Relaxed structures from a DFT study of Mg on Si's site at the perfect 60° dislocation in Si (Fd-3m)

They can include metastable forms and reference structures, such as a clean host or a free molecule. Learned potentials proposed many of the starting structures, and made any amorphous part.

The defect in the dipole's cell (MgSi575, net moment 0.7 μB), relaxed in r2SCAN:
576
Lattice="18.2425 -18.9558 -1.0481 21.6862 18.9558 0.6063 0 0 15.3992" pbc="T T T"
Si 23.811 -0.395 -0.193
Si 25.946 0.466 -0.212
Si 17.619 -2.759 -0.068
Si 19.823 -16.202 0.007
Si 22.105 -15.407 0.02
Si 20.048 -6.719 0.047
Si 22.258 -5.923 0.045
Si 15.47 -3.596 0.002
Si 22.084 -3.556 -0.041
Si 24.285 -2.736 -0.035
Si 15.504 -15.412 0.061
Si 15.647 -13.067 0.133
Si 22.268 -13.042 0.069
Si 24.538 -12.284 0.11
Si 17.849 -12.242 0.086
Si 17.893 -9.884 0.104
Si 24.582 -9.898 0.106
Si 20.102 -9.082 0.079
Si 13.498 -6.833 0.142
Si 26.852 -6.694 0.122
Si 15.639 -5.949 0.082
Si 11.299 -3.176 0.138
Mg 29.24 -3.231 0.076
Si 13.538 -9.151 0.171
Si 26.826 -9.1 0.167
Si 29.087 -5.855 0.223
Si 11.339 -9.883 0.341
Si 10.894 -0.928 0.327
Si 31.745 -2.535 0.409
Si 32.344 -0.27 0.45
Si 9.129 -6.14 0.479
Si 38.806 -0.422 0.511
Si 34.575 0.451 0.516
Si 6.914 -6.783 0.603
Si 9.146 -3.855 0.588
Si 34.981 2.768 0.727
Si 4.998 -2.743 0.754
Si 30.79 3.838 0.889
Si 33.022 6.768 0.876
Si 5.44 -0.408 0.966
Si 7.713 0.314 1.035
Si 1.152 0.412 0.971
Si 30.807 6.123 1
Si 29.058 0.883 1.14
Si 8.402 2.622 1.131
Si 28.597 9.867 1.138
Si 28.641 3.134 1.331
Si 10.843 3.293 1.34
Si 10.842 5.745 1.295
Si 26.439 6.815 1.334
Si 13.088 9.054 1.317
Si 26.398 9.134 1.307
Si 24.305 13.07 1.348
Si 17.674 5.915 1.433
Si 24.29 5.946 1.396
Si 13.097 6.632 1.359
Si 19.886 6.713 1.431
Si 19.835 9.077 1.401
Si 15.343 9.864 1.376
Si 22.046 9.883 1.376
Si 22.098 12.243 1.395
Si 15.393 12.259 1.375
Si 17.668 13.024 1.414
Si 24.468 15.422 1.419
Si 15.621 2.726 1.494
Si 22.303 2.752 1.54
Si 17.829 3.55 1.513
Si 24.451 3.596 1.473
Si 17.852 15.393 1.464
Si 20.133 16.19 1.474
Si 13.973 -0.454 1.671
Si 20.531 -0.409 1.722
Si 16.113 0.39 1.659
Si 22.707 0.41 1.726
Si 27.153 -0.259 1.753
Si 18.762 -15.398 1.945
Si 18.743 -3.566 1.875
Si 25.477 -3.511 1.943
Si 14.372 -2.804 1.921
Si 20.924 -2.758 1.863
Si 16.528 -16.234 1.969
Si 18.93 -13.037 2.001
Si 21.168 -12.238 1.995
Si 21.218 -9.87 2.005
Si 16.795 -9.096 2.034
Si 23.454 -9.084 2.019
Si 16.736 -6.743 2.009
Si 23.417 -6.702 1.982
Si 18.92 -5.927 1.963
Si 25.653 -5.898 2.009
Si 12.361 -3.907 2.043
Si 14.576 -12.26 2.065
Si 14.611 -9.924 2.094
Si 27.977 -9.927 2.11
Si 30.237 -6.678 2.131
Si 12.435 -6.189 2.119
Si 27.627 -2.553 2.1
Si 32.521 -5.877 2.244
Si 31.196 0.709 2.249
Si 10.236 -9.163 2.303
Si 32.741 -3.485 2.299
Si 10.23 -6.863 2.365
Si 35.052 -2.767 2.38
Si 35.528 -0.425 2.441
Si 8.129 -2.948 2.546
Si 37.788 0.383 2.459
Si 5.867 -5.962 2.55
Si 5.944 -3.636 2.649
Si 33.956 3.618 2.666
Si 10.847 -0.895 2.772
Si 31.75 2.935 2.758
Si 34.055 5.946 2.774
Si 2.198 -0.395 2.898
Si 4.484 0.407 2.935
Si 8.57 -0.666 2.956
Si 4.956 2.744 2.993
Si 29.715 6.827 2.973
Si 29.697 9.129 3.035
Si 7.301 3.466 3.059
Si 7.42 5.855 3.092
Si 27.551 6.041 3.239
Si 9.709 6.597 3.199
Si 11.98 9.87 3.246
Si 25.309 9.936 3.224
Si 12.148 2.627 3.32
Si 14.286 5.875 3.307
Si 16.519 6.694 3.346
Si 23.187 6.735 3.319
Si 16.481 9.074 3.31
Si 23.134 9.089 3.295
Si 18.72 9.863 3.327
Si 18.776 12.232 3.337
Si 25.347 12.262 3.259
Si 21.016 13.034 3.331
Si 25.543 2.819 3.422
Si 14.396 3.495 3.383
Si 21.172 3.562 3.446
Si 27.647 3.714 3.361
Si 21.003 5.921 3.363
Si 21.204 15.394 3.391
Si 23.445 16.223 3.372
Si 12.689 0.309 3.499
Si 18.988 2.751 3.461
Si 17.217 -0.421 3.627
Si 19.38 0.404 3.619
Si 23.915 -0.388 3.673
Si 26.072 0.516 3.685
Si 15.481 -3.6 3.847
Si 22.075 -3.555 3.817
Si 17.627 -2.764 3.791
Si 24.281 -2.743 3.84
Si 19.828 -16.194 3.861
Si 15.466 -15.431 3.898
Si 22.108 -15.392 3.87
Si 22.274 -13.026 3.919
Si 17.839 -12.252 3.934
Si 20.098 -9.086 3.928
Si 20.046 -6.72 3.894
Si 15.639 -5.955 3.938
Si 22.258 -5.923 3.893
Si 29.086 -3.324 3.948
Si 11.22 -2.996 3.85
Si 15.63 -13.077 3.971
Si 24.547 -12.264 3.957
Si 17.887 -9.891 3.953
Si 24.593 -9.872 3.954
Si 26.85 -9.076 4.012
Si 13.511 -6.872 4.047
Si 26.838 -6.65 3.963
Si 29.096 -5.778 4.012
Si 13.542 -9.182 4.051
Si 11.336 -9.905 4.197
Si 31.533 -2.644 4.169
Si 32.071 -0.305 4.198
Si 9.138 -6.095 4.316
Si 34.414 0.41 4.322
Si 6.925 -6.756 4.444
Si 9.138 -3.797 4.411
Si 38.824 -0.425 4.372
Si 5.023 -2.744 4.621
Si 34.924 2.735 4.559
Si 33.013 6.744 4.735
Si 1.146 0.421 4.82
Si 30.802 3.785 4.763
Si 5.542 -0.42 4.857
Si 30.799 6.081 4.863
Si 7.884 0.292 4.974
Si 8.435 2.628 4.993
Si 28.6 9.891 4.982
Si 26.426 6.856 5.128
Si 26.395 9.167 5.126
Si 10.858 3.299 5.2
Si 10.848 5.747 5.152
Si 24.291 5.954 5.242
Si 13.104 6.622 5.222
Si 13.097 9.036 5.18
Si 15.346 9.86 5.23
Si 22.046 9.885 5.226
Si 22.099 12.245 5.248
Si 15.394 12.256 5.222
Si 24.312 13.066 5.209
Si 15.608 2.727 5.341
Si 28.717 2.979 5.319
Si 24.441 3.602 5.333
Si 17.67 5.912 5.285
Si 19.883 6.711 5.284
Si 19.834 9.077 5.253
Si 17.672 13.018 5.268
Si 17.884 15.383 5.335
Si 24.483 15.421 5.283
Si 20.152 16.187 5.337
Si 22.297 2.756 5.383
Si 17.823 3.545 5.364
Si 13.839 -0.499 5.493
Si 16.006 0.379 5.494
Si 22.708 0.412 5.543
Si 20.543 -0.41 5.553
Si 18.745 -3.571 5.732
Si 20.924 -2.759 5.72
Si 27.243 -0.316 5.663
Si 16.507 -16.231 5.81
Si 18.75 -15.401 5.793
Si 21.166 -12.239 5.846
Si 23.415 -6.702 5.833
Si 18.926 -5.93 5.815
Si 12.286 -3.739 5.805
Si 25.533 -3.508 5.779
Si 14.371 -2.808 5.757
Si 27.786 -2.638 5.835
Si 18.925 -13.04 5.851
Si 14.591 -12.276 5.92
Si 21.217 -9.87 5.855
Si 16.798 -9.096 5.885
Si 23.456 -9.083 5.871
Si 16.743 -6.741 5.859
Si 12.386 -6.063 5.934
Si 25.652 -5.891 5.87
Si 14.627 -9.95 5.954
Si 27.976 -9.912 5.96
Si 30.227 -6.608 5.983
Si 10.239 -9.144 6.143
Si 32.519 -5.868 6.089
Si 32.641 -3.476 6.123
Si 10.221 -6.842 6.204
Si 34.996 -2.755 6.189
Si 35.468 -0.417 6.247
Si 31.373 0.649 6.216
Si 37.756 0.386 6.286
Si 5.885 -5.957 6.405
Si 8.193 -2.948 6.419
Si 29.093 0.879 6.4
Si 5.991 -3.627 6.512
Si 33.996 3.622 6.53
Si 31.809 2.933 6.63
Si 34.07 5.948 6.629
Si 2.182 -0.39 6.731
Si 4.448 0.421 6.747
Si 4.957 2.752 6.836
Si 29.706 6.849 6.813
Si 8.774 -0.723 6.913
Si 7.303 3.484 6.899
Si 7.421 5.871 6.937
Si 29.7 9.148 6.876
Si 9.71 6.61 7.046
Si 27.575 3.89 7.128
Si 27.501 6.172 7.057
Si 23.139 9.095 7.144
Si 11.966 9.909 7.071
Si 25.328 9.911 7.084
Si 25.366 12.248 7.115
Si 12.152 2.595 7.18
Si 14.395 3.481 7.241
Si 14.285 5.862 7.165
Si 21.011 5.919 7.212
Si 16.516 6.689 7.198
Si 23.192 6.745 7.166
Si 16.48 9.07 7.163
Si 18.719 9.859 7.179
Si 18.773 12.227 7.191
Si 21.013 13.029 7.183
Si 21.206 15.389 7.25
Si 23.437 16.227 7.22
Si 18.989 2.751 7.309
Si 25.558 2.796 7.251
Si 21.175 3.558 7.297
Si 17.213 -0.417 7.439
Si 12.752 0.282 7.423
Si 19.388 0.404 7.447
Si 23.818 -0.401 7.508
Si 25.96 0.442 7.497
Si 17.609 -2.76 7.631
Si 19.825 -16.198 7.707
Si 22.11 -15.399 7.72
Si 20.047 -6.721 7.746
Si 22.259 -5.924 7.745
Si 15.463 -3.597 7.7
Si 22.1 -3.558 7.658
Si 24.313 -2.738 7.675
Si 15.478 -15.433 7.761
Si 15.635 -13.081 7.832
Si 22.275 -13.03 7.769
Si 24.549 -12.266 7.81
Si 17.841 -12.25 7.785
Si 17.889 -9.89 7.804
Si 24.595 -9.87 7.807
Si 20.1 -9.085 7.779
Si 13.497 -6.834 7.841
Si 26.842 -6.642 7.821
Si 15.638 -5.95 7.782
Si 29.094 -3.3 7.833
Si 11.299 -3.177 7.838
Si 13.537 -9.151 7.871
Si 26.852 -9.069 7.867
Si 29.098 -5.754 7.89
Si 11.338 -9.882 8.04
Si 10.895 -0.929 8.028
Si 31.543 -2.635 8.056
Si 32.229 -0.324 8.143
Si 9.129 -6.14 8.178
Si 38.802 -0.421 8.211
Si 34.506 0.395 8.215
Si 6.915 -6.783 8.303
Si 9.146 -3.855 8.287
Si 34.945 2.731 8.425
Si 5.007 -2.743 8.454
Si 30.792 3.839 8.59
Si 33.022 6.768 8.576
Si 5.446 -0.407 8.666
Si 7.717 0.315 8.735
Si 1.151 0.414 8.671
Si 30.807 6.124 8.7
Si 29.044 0.911 8.848
Si 8.405 2.624 8.831
Si 28.597 9.868 8.838
Si 28.637 3.16 9.036
Si 10.844 3.295 9.04
Si 10.842 5.748 8.996
Si 26.438 6.818 9.034
Si 13.085 9.068 9.019
Si 26.398 9.136 9.007
Si 24.308 13.068 9.048
Si 17.675 5.915 9.134
Si 24.288 5.951 9.087
Si 13.095 6.639 9.061
Si 19.887 6.711 9.131
Si 19.837 9.075 9.102
Si 15.342 9.868 9.077
Si 22.048 9.882 9.076
Si 22.1 12.241 9.096
Si 15.386 12.264 9.077
Si 17.664 13.024 9.115
Si 24.479 15.42 9.119
Si 15.623 2.721 9.194
Si 22.304 2.751 9.235
Si 17.828 3.549 9.214
Si 24.449 3.604 9.157
Si 17.834 15.394 9.167
Si 20.124 16.191 9.176
Si 13.974 -0.455 9.37
Si 20.528 -0.409 9.416
Si 16.113 0.387 9.359
Si 22.705 0.408 9.422
Si 20.916 -2.759 9.55
Si 27.174 -0.288 9.451
Si 18.757 -15.398 9.642
Si 18.737 -3.568 9.566
Si 25.536 -3.493 9.639
Si 14.37 -2.805 9.621
Si 16.52 -16.236 9.666
Si 18.93 -13.037 9.7
Si 21.168 -12.236 9.694
Si 21.22 -9.867 9.704
Si 16.793 -9.098 9.733
Si 23.458 -9.077 9.722
Si 16.735 -6.744 9.707
Si 23.42 -6.696 9.683
Si 18.919 -5.928 9.662
Si 25.655 -5.879 9.725
Si 12.36 -3.907 9.744
Si 27.783 -2.604 9.699
Si 14.573 -12.263 9.764
Si 14.609 -9.926 9.793
Si 27.975 -9.915 9.813
Si 12.434 -6.189 9.819
Si 30.221 -6.605 9.856
Si 10.235 -9.162 10.003
Si 32.516 -5.875 9.955
Si 32.632 -3.488 10.004
Si 31.169 0.706 9.969
Si 10.229 -6.863 10.065
Si 34.991 -2.761 10.054
Si 35.504 -0.429 10.139
Si 8.132 -2.948 10.247
Si 37.774 0.382 10.153
Si 5.868 -5.962 10.25
Si 5.948 -3.636 10.35
Si 33.952 3.613 10.367
Si 10.849 -0.896 10.473
Si 31.747 2.933 10.459
Si 34.053 5.942 10.473
Si 2.202 -0.395 10.594
Si 4.487 0.409 10.633
Si 8.572 -0.666 10.656
Si 4.958 2.747 10.692
Si 29.715 6.829 10.673
Si 29.697 9.13 10.735
Si 7.303 3.47 10.758
Si 7.422 5.861 10.792
Si 27.55 6.045 10.942
Si 9.711 6.604 10.897
Si 11.963 9.91 10.928
Si 25.31 9.935 10.926
Si 12.15 2.626 11.02
Si 14.288 5.872 11.002
Si 16.52 6.696 11.045
Si 23.188 6.733 11.017
Si 16.48 9.077 11.012
Si 23.136 9.087 10.994
Si 18.721 9.862 11.025
Si 18.774 12.231 11.036
Si 25.349 12.261 10.96
Si 21.016 13.032 11.029
Si 25.538 2.83 11.096
Si 14.398 3.492 11.08
Si 21.173 3.561 11.143
Si 27.646 3.72 11.07
Si 21.005 5.919 11.062
Si 21.211 15.392 11.082
Si 23.451 16.222 11.066
Si 12.691 0.309 11.199
Si 18.99 2.751 11.159
Si 17.218 -0.423 11.325
Si 19.38 0.403 11.316
Si 23.909 -0.383 11.367
Si 26.059 0.539 11.351
Si 15.481 -3.6 11.545
Si 22.07 -3.552 11.49
Si 17.628 -2.766 11.487
Si 24.271 -2.74 11.51
Si 19.828 -16.194 11.556
Si 15.464 -15.432 11.598
Si 22.108 -15.392 11.567
Si 22.274 -13.026 11.617
Si 17.839 -12.252 11.632
Si 20.098 -9.085 11.626
Si 20.048 -6.719 11.592
Si 15.639 -5.955 11.637
Si 22.259 -5.92 11.594
Si 11.221 -2.996 11.553
Si 15.629 -13.077 11.67
Si 24.547 -12.263 11.657
Si 17.887 -9.891 11.651
Si 24.594 -9.87 11.656
Si 13.542 -9.183 11.75
Si 26.849 -9.071 11.719
Si 13.511 -6.873 11.746
Si 26.837 -6.645 11.677
Si 29.044 -3.294 11.716
Si 29.086 -5.755 11.765
Si 11.336 -9.906 11.895
Si 31.507 -2.641 11.927
Si 32.065 -0.306 11.915
Si 9.138 -6.095 12.016
Si 34.41 0.408 12.029
Si 6.925 -6.756 12.145
Si 9.139 -3.797 12.113
Si 38.823 -0.426 12.06
Si 5.024 -2.745 12.32
Si 34.922 2.734 12.26
Si 33.012 6.742 12.433
Si 1.146 0.421 12.511
Si 30.798 3.782 12.465
Si 5.542 -0.42 12.556
Si 30.797 6.079 12.561
Si 7.884 0.292 12.672
Si 8.436 2.628 12.691
Si 28.6 9.891 12.682
Si 10.848 5.748 12.849
Si 26.426 6.855 12.831
Si 26.395 9.166 12.828
Si 10.858 3.3 12.898
Si 24.292 5.951 12.939
Si 13.103 6.627 12.905
Si 13.094 9.045 12.861
Si 15.343 9.866 12.928
Si 22.047 9.882 12.926
Si 22.1 12.243 12.946
Si 15.386 12.264 12.939
Si 24.312 13.066 12.908
Si 15.611 2.726 13.04
Si 28.718 2.962 13.022
Si 24.442 3.6 13.024
Si 17.671 5.911 12.984
Si 19.885 6.71 12.983
Si 19.835 9.076 12.952
Si 17.668 13.019 12.963
Si 17.873 15.384 13.002
Si 24.483 15.421 12.981
Si 20.145 16.187 13.013
Si 22.296 2.758 13.082
Si 17.826 3.543 13.063
Si 13.842 -0.5 13.193
Si 16.009 0.378 13.193
Si 22.705 0.415 13.241
Si 20.542 -0.41 13.25
Si 27.191 -0.268 13.317
Si 18.749 -3.57 13.426
Si 25.471 -3.502 13.448
Si 20.929 -2.759 13.408
Si 16.514 -16.23 13.506
Si 18.754 -15.401 13.489
Si 18.926 -13.04 13.549
Si 21.165 -12.24 13.545
Si 23.419 -6.702 13.534
Si 18.928 -5.929 13.514
Si 12.29 -3.739 13.506
Si 14.375 -2.808 13.458
Si 27.62 -2.546 13.496
Si 14.592 -12.275 13.62
Si 21.216 -9.871 13.553
Si 16.8 -9.095 13.584
Si 23.453 -9.085 13.572
Si 16.744 -6.74 13.558
Si 12.387 -6.063 13.634
Si 25.653 -5.889 13.584
Si 14.628 -9.949 13.652
Si 27.977 -9.918 13.662
Si 30.222 -6.645 13.715
Si 10.239 -9.145 13.843
Si 32.51 -5.855 13.807
Si 10.221 -6.843 13.904
Si 32.702 -3.455 13.853
Si 35.032 -2.759 13.87
Si 35.489 -0.415 13.945
Si 31.38 0.645 13.935
Si 37.769 0.386 13.978
Si 5.884 -5.957 14.105
Si 8.19 -2.948 14.12
Si 29.089 0.847 14.093
Si 5.988 -3.627 14.212
Si 33.997 3.624 14.231
Si 31.808 2.932 14.33
Si 34.071 5.949 14.328
Si 2.178 -0.391 14.426
Si 4.445 0.419 14.443
Si 4.955 2.75 14.533
Si 29.706 6.847 14.513
Si 8.772 -0.723 14.613
Si 7.301 3.481 14.597
Si 7.419 5.866 14.636
Si 29.7 9.147 14.575
Si 9.709 6.606 14.744
Si 27.577 3.88 14.829
Si 27.503 6.164 14.757
Si 23.14 9.091 14.845
Si 11.976 9.891 14.758
Si 25.327 9.912 14.785
Si 25.365 12.249 14.815
Si 12.152 2.595 14.879
Si 14.394 3.484 14.935
Si 14.283 5.867 14.857
Si 21.011 5.919 14.913
Si 16.516 6.69 14.895
Si 23.195 6.738 14.868
Si 16.478 9.07 14.86
Si 18.717 9.86 14.875
Si 18.773 12.229 14.887
Si 21.012 13.03 14.879
Si 21.196 15.39 14.936
Si 23.43 16.227 14.912
Si 18.992 2.75 15.009
Si 25.549 2.808 14.953
Si 21.177 3.559 14.997
Si 17.216 -0.417 15.141
Si 12.753 0.283 15.122
Si 19.392 0.402 15.148
